With r2SCAN, we obtain for the point defect B_Ge in SnGeSiN₄ in P2₁/m (dopant: B, 16.7%) a lattice constant a of 8.024 Å, a unit cell dimension b of 3.088 Å, a c-axis length of 8.136 Å, an average nearest-neighbor distance at the 4-coordinate dopant site of 1.615 Å and a relative change in volume per atom of -2.510 %.
Calculations on the (100) face of ordered Ba₀.₈Sr₀.₂ in I4/m (10.8 Å thick) with PBEsol yield a calculated band gap E_g of 0.00 eV.
Calculations on Hf₂Au₃In₃ in P4̄m2 with PET-MAD-S 1.6 (machine-learned potential) yield a mean atomic volume of 19.6 Å3/atom.
Calculations on BiSbSe₃ in R3m with PET-OMat-S+D3(BJ) (machine-learned potential) yield a lowest optical phonon frequency at Γ (imaginary shown as negative) of 47.74 cm-1.
With HSE06, we obtain for the (100) face of ordered In₀.₅Ga₀.₅Sb in Pmn2₁ (8.8 Å thick) an electron affinity (EA) of 3.58 eV.
Calculations on the (11-20) surface of BePdF6 in R-3 (12.0 Å film) with PBE yield a calculated minimum vertical band gap of 0.254 eV.
Calculations on the point defect Hᵢ[0] in SnS₂ in Fd3̄m (24-atom simulation cell, S-rich chemical potentials) with PET-OMAD-S (machine-learned potential) yield a defect formation energy of 0.16 eV.
Calculations on BaPbMoWO₈ in I4̄ with BLYP yield a formation energy from the elements of -2.46 eV atom⁻¹.
With LDA, we obtain for the (11-20) surface of MgCdS2 in P3m1 (6.1 Å film) (remark: doubtful: it includes the strain energy of another functional's geometry) a surface energy per unit area of 0.62 J/m2.
Calculations on the point defect Cu_Fe (8-fold site) in Fe₃Co₂Ni in P4/mmm (16.7% Cu-doped, under -3% (001) epitaxial strain) with r2SCAN yield a density of states N(E) averaged over approximately E_F ± 0.4 eV of 0.656 states/eV per atom, a spin polarization near the Fermi level of -60.36 %, a total spin magnetic moment of the cell of 23.35 Bohr magnetons and a largest atomic spin magnetic moment of 3.025 Bohr magnetons.
Calculations on h-GaTe with PBE+D3(BJ) yield a lattice constant a of 4.075 Å, a c-axis length of 16.63 Å, a theoretical density of 5.481 g/cm3, a ⟨d_NN⟩ of 2.560 Å and an avg. interlayer spacing of 8.314 Å. Experiment gives it a = 4.06, c = 16.96 Å (GaS type). Experiment gives GaTe (monoclinic, C2/m) a density of 5.44 g/cm³.
Calculations on Ti₃Cu₂Al in Pmmn with LDA yield a lattice constant a of 2.813 Å, a unit cell dimension b of 8.350 Å, a c-axis length of 7.192 Å, a theoretical density of 5.853 g/cm3, a ⟨d_NN⟩ of 2.575 Å and a shortest interatomic distance of 2.477 Å.
Calculations on Zr substituting for Th in ThRhGa in P-62m (16.7% Zr) with r²SCAN+SOC yield a density of states N(E) averaged over approximately E_F ± 0.4 eV of 0.624 states/eV per atom.
With PBEsol, we obtain for the (112̄0) face of LaY₂ in P6̄m2 (3.6 Å thick) a surface energy per unit area of 1.10 J/m2.
With optB86b-vdW, we obtain for the point defect Cl_S (site 1 of 3) in ordered ZrS₁.₅Te₀.₅ in P3m1 (1 in every 12, with +3% equibiaxial strain parallel to (0001) in the ordered crystal's frame) (remark: doubtful: the average over energy may be far from the value at the Fermi level itself, and can even change the other way) a density of states N(E) averaged over approximately E_F ± 0.4 eV of 0.501 states/eV per atom.
With HSE03, we obtain for a neutral Si-on-Ti antisite in TiSi2O6 in C2 (36-atom cell) a calculated max. energy gap near E_F of 5.565 eV and a calculated ε(lowest unoccupied) − ε(highest occupied) of 5.565 eV.
Calculations on a neutral Al interstitial in Al3P2As in P1 (24-atom cell) with PBEsol (remark: doubtful) yield a total spin magnetic moment of the cell of 0.025 Bohr magnetons and a largest atomic spin magnetic moment of 0.002 Bohr magnetons.
With PET-MAD-S 1.6 (machine-learned potential), we obtain for the point defect S_N (next to 1 Al and 5 Sc) in ordered Sc₀.₇₅Al₀.₂₅N in Cmmm (1/16 substitution) an energy of substitution of 1.72 eV.
With PBE+D3(BJ), we obtain for TaMo2SnSe8 in P-6m2 a density of states N(E) averaged over approximately E_F ± 0.4 eV of 0.371 states/eV per atom.
Calculations on Zn₄S₂SeTe in Cm with Stillinger-Weber (force field) yield a bulk modulus K of 85 GPa.
With r2SCAN, we obtain for MgZnSe2 in P4/mmm a calculated band gap E_g of 0.00 eV.
With PBE+D3(BJ), we obtain for an isolated sheet of In₄TeSe₂S in Pm (number of layers: 1) a m_h* (harmonic average over directions) of 0.285 m0.
Calculations on the (110) surface of stishovite (SiO2) in P42/mnm (15.0 Å film) with r2SCAN yield an electron affinity (EA) of 3.46 eV. When SiO2 (amorphous) is measured, the electron affinity is 0.9 eV (298 K).
Calculations on the (001) face of TiGeSi in C2/c (10.9 Å thick) with PBE yield a density of states N(E) averaged over approximately E_F ± 0.2 eV of 0.685 states/eV per atom.
With PBEsol, we obtain for YSc₃In₂N₆ in Pmmm an average distance from Y to its 6 nearest neighbors of 2.317 Å.
Calculations on the point defect S_P (site 2 of 2) in Ga₃P₂As in P3m1 (1/8 substitution) with PBEsol (remark: doubtful) yield a calculated max. energy gap near E_F of 0.645 eV.
Calculations on the (010) surface of Sn2Si3C2Ge3 in Cm (3.8 Å film) with LDA yield a calculated band gap E_g of 0.80 eV.
Calculations on F substituting for O (4-fold site) in Sr2RuHfO6 in I4/m (16.7% F) with AM05 yield a total spin magnetic moment of the cell of 0.894 Bohr magnetons and a largest atomic spin magnetic moment of 0.479 Bohr magnetons.
With PET-OMAD-S (machine-learned potential), we obtain for the point defect Naᵢ[0] in Na₆SbBi in P6̄m2 (pure-element reservoirs, 24-atom supercell) a defect formation energy of 0.11 eV.
With SevenNet-l3i5 (machine-learned potential), we obtain for Ba5SrGaBiO2 in Pmm2 a mean atomic volume of 33.3 Å3/atom.
With PBEsol, we obtain for NiPtAl₁₄ in Cmmm a density of states N(E) averaged over approximately E_F ± 0.4 eV of 0.356 states/eV per atom, an isotropic shear modulus μ (Hill approximation) of 51.93 GPa, a Young's modulus (Voigt–Reuss–Hill average) of 133.7 GPa, a maximum phonon frequency at Γ (simulation cell) of 387.4 cm-1 and a ΔE_mix vs. C2/m NiAl₇ and C2/m PtAl₇ of 1.487 meV/atom.
Calculations on a (001)-oriented slab of CrP (approximately 9 Å thick, with As on the outermost P sites) with PBEsol yield a density of states N(E) averaged over approximately E_F ± 0.2 eV of 0.784 states/eV per atom, a spin polarization near the Fermi level of -4.30 % and a largest atomic spin magnetic moment of 1.715 Bohr magnetons.